Simulation summary

[r2SCAN] HfO2 (Pca21), Sc on Hf's site next to Sc on Hf's site, in its lowest form at each charge (remark: the pair may not be bound; not checked against measurements): charge-state -2 relaxation volume, Fermi level pinned to the valence band edge = 2.4 Å³, relaxation volume in charge state -2 with the Fermi level at the conduction band minimum = -1.2 Å³, biaxial strain coefficient of the formation energy ((001) plane, tensile strain positive) in charge state -2, Fermi energy at the valence-band maximum = -20 meV/%, strain derivative of the defect formation energy under uniaxial tension along [100], charge state -2, Fermi level at the VBM = 36 meV/%
[r2SCAN] α-alumina, (C_O + Ge_Al) complex, ground-state configuration in each charge state (remark: not checked against measurements): charge-state +1 relaxation volume, Fermi level pinned to the valence band edge = 6.9 Å³, relaxation volume in charge state +1 with the Fermi level at the conduction band minimum = 14.9 Å³
[HSE06] zinc-blende InP (F-43m), Be on In's site next to N on P's site, in its lowest form at each charge: charge-state +2 relaxation volume, Fermi level pinned to the valence band edge = 16.4 Å³, relaxation volume in charge state +2 with the Fermi level at the conduction band minimum = 44.8 Å³, lower bound over defect orientations of the formation energy change per unit tensile biaxial strain in the (001) plane, charge +2, Fermi level at VBM = -97 meV/%, biaxial strain coefficient of the defect formation energy ((001) plane, tensile positive), highest value over all orientations, charge state +2, Fermi energy at the valence-band edge = -4 meV/%, minimum ∂E_form/∂ε over orientations, uniaxial tension along [110] with lateral relaxation, charge state +2, Fermi level at E_v = -62 meV/%, max ∂E_form/∂ε for [110] uniaxial stress, tension positive, maximum taken over orientations, charge state q = +2, ε_F = VBM = 21 meV/%
[HSE06] carbon (#227), (In_C + V_C) complex, ground-state configuration along the migration path (remark: depends on the cell's size; the same calculation in r2SCAN missed its lab check): charge-state -2 relaxation volume, Fermi level pinned to the valence band edge = 11.0 Å³, relaxation volume in charge state -2 with the Fermi level at the conduction band minimum = 9.3 Å³
[HSE06] beta-gallium oxide (#12), (Be_Ga + Fe_Ga) complex, ground-state configuration in each charge state (remark: not checked against measurements): charge-state -1 relaxation volume, Fermi level pinned to the valence band edge = -5.5 Å³, relaxation volume in charge state -1 with the Fermi level at the conduction band minimum = -12.9 Å³
[HSE06] alpha-quartz silica (#154), (N_O + S_O) complex, ground-state configuration in each charge state (remark: not checked against measurements): charge-state -1 relaxation volume, Fermi level pinned to the valence band edge = 24.3 Å³, relaxation volume in charge state -1 with the Fermi level at the conduction band minimum = 7.5 Å³, biaxial strain coefficient of the formation energy ((001) plane, tensile strain positive) in charge state -1, Fermi energy at the valence-band maximum = -102 meV/%, minimum ∂E_form/∂ε over orientations, uniaxial tension along [100] with lateral relaxation, charge state -1, Fermi level at E_v = -69 meV/%, max ∂E_form/∂ε for [100] uniaxial stress, tension positive, maximum taken over orientations, charge state q = -1, ε_F = VBM = -31 meV/%
[DD-r2SCAN] silicon-I, (Bi_Si + N_Si) complex, ground-state configuration in each charge state: relaxation volume ΔV_rel of the 0 charge state = -8.4 Å³, formation energy sensitivity to equibiaxial tensile strain in the (001) plane for the defect with charge 0, ∂E_form/∂ε = 66 meV/%, strain derivative of the defect formation energy for uniaxial stress along [110] (tensile strain positive), charge state 0, minimum over defect orientations = -45 meV/%, strain derivative of the defect formation energy for uniaxial stress along [110] (tensile strain positive), charge state 0, maximum over defect orientations = 106 meV/%
[HSE06] CuAu-I ordered InGaAs2 (P-4m2), Sn on In's site next to a vacancy of In, an ordered alloy, in its lowest form at each charge (remark: not checked against measurements): charge-state -2 relaxation volume, Fermi level pinned to the valence band edge = -26.1 Å³, relaxation volume in charge state -2 with the Fermi level at the conduction band minimum = -59.4 Å³, biaxial strain coefficient of the formation energy ((001) plane, tensile strain positive) in charge state -2, Fermi energy at the valence-band maximum = 193 meV/%, lower limit over orientations of the formation energy vs. tensile strain slope, [100] uniaxial stress in the tetragonal setting, charge -2, Fermi energy at the valence band edge = 93 meV/%, strain coefficient of the formation energy (tension positive) for uniaxial loading along [100] of the tetragonal cell with free lateral relaxation, most positive over orientations, charge -2, Fermi level at E_V = 96 meV/%
[HSE06] sphalerite (zinc sulfide), (V_S + V_Zn) complex, ground-state configuration in each charge state (remark: not checked against measurements): charge-state -2 relaxation volume, Fermi level pinned to the valence band edge = -28.5 Å³, relaxation volume in charge state -2 with the Fermi level at the conduction band minimum = -48.8 Å³, biaxial strain coefficient of the formation energy ((001) plane, tensile strain positive) in charge state -2, Fermi energy at the valence-band maximum = 110 meV/%, minimum ∂E_form/∂ε over orientations, uniaxial tension along [110] with lateral relaxation, charge state -2, Fermi level at E_v = 34 meV/%, max ∂E_form/∂ε for [110] uniaxial stress, tension positive, maximum taken over orientations, charge state q = -2, ε_F = VBM = 78 meV/%
[PBEsol] zinc telluride (#216), O_i defect, ground-state configuration along the migration path (remark: not checked against measurements): relaxation volume ΔV_rel of the 0 charge state = 12.7 Å³
[HSE06] HZO (#7), (La_Zr + Ta_Hf) complex, ordered phase of the alloy, minimum-energy defect configuration at each q (remark: not checked against measurements): charge-state -1 relaxation volume, Fermi level pinned to the valence band edge = 12.1 Å³, relaxation volume in charge state -1 with the Fermi level at the conduction band minimum = 10.4 Å³
[HSE06] cubic gallium arsenide, (Mg_Ga + S_As) complex, ground-state configuration in each charge state: relaxation volume ΔV_rel of the 0 charge state = 2.3 Å³, formation energy sensitivity to equibiaxial tensile strain in the (001) plane for the defect with charge 0, ∂E_form/∂ε = -12 meV/%, strain derivative of the defect formation energy for uniaxial stress along [110] (tensile strain positive), charge state 0, minimum over defect orientations = -6 meV/%, strain derivative of the defect formation energy for uniaxial stress along [110] (tensile strain positive), charge state 0, maximum over defect orientations = -5 meV/%
[HSE06] diamond-cubic germanium, Ir_Ge defect, ground-state configuration in each charge state: charge-state +1 relaxation volume, Fermi level pinned to the valence band edge = -3.4 Å³, relaxation volume in charge state +1 with the Fermi level at the conduction band minimum = 4.7 Å³, biaxial strain coefficient of the formation energy ((001) plane, tensile strain positive) in charge state +1, Fermi energy at the valence-band maximum = 20 meV/%, strain derivative of the defect formation energy under uniaxial tension along [110], charge state +1, Fermi level at the VBM = 10 meV/%
[DD-r2SCAN] hexagonal gallium nitride, (Fe_Ga + Mg_Ga) complex, ground-state configuration in each charge state (remark: not checked against measurements): relaxation volume ΔV_rel of the 0 charge state = 3.1 Å³, formation energy sensitivity to equibiaxial tensile strain in the (001) plane for the defect with charge 0, ∂E_form/∂ε = -105 meV/%, strain derivative of the defect formation energy for uniaxial stress along [100] (tensile strain positive), charge state 0, minimum over defect orientations = -49 meV/%, strain derivative of the defect formation energy for uniaxial stress along [100] (tensile strain positive), charge state 0, maximum over defect orientations = -29 meV/%
[DD-r2SCAN] 3C-silicon carbide (#216), (Al_Si + Al_Si) complex, ground-state configuration in each charge state (remark: not checked against measurements): charge-state -1 relaxation volume, Fermi level pinned to the valence band edge = 7.5 Å³, relaxation volume in charge state -1 with the Fermi level at the conduction band minimum = 7.8 Å³, lower bound over defect orientations of the formation energy change per unit tensile biaxial strain in the (001) plane, charge -1, Fermi level at VBM = -175 meV/%, biaxial strain coefficient of the defect formation energy ((001) plane, tensile positive), highest value over all orientations, charge state -1, Fermi energy at the valence-band edge = -93 meV/%, minimum ∂E_form/∂ε over orientations, uniaxial tension along [110] with lateral relaxation, charge state -1, Fermi level at E_v = -98 meV/%, max ∂E_form/∂ε for [110] uniaxial stress, tension positive, maximum taken over orientations, charge state q = -1, ε_F = VBM = -1 meV/%
[r2SCAN] monoclinic ZrO2 (P21/c), C on O's site next to Si on Zr's site, in its lowest form at each charge (remark: not checked against measurements): charge-state +2 relaxation volume, Fermi level pinned to the valence band edge = -2.7 Å³, relaxation volume in charge state +2 with the Fermi level at the conduction band minimum = -2.5 Å³, biaxial strain coefficient of the formation energy ((001) plane, tensile strain positive) in charge state +2, Fermi energy at the valence-band maximum = -32 meV/%, strain derivative of the defect formation energy under uniaxial tension along [100], charge state +2, Fermi level at the VBM = -40 meV/%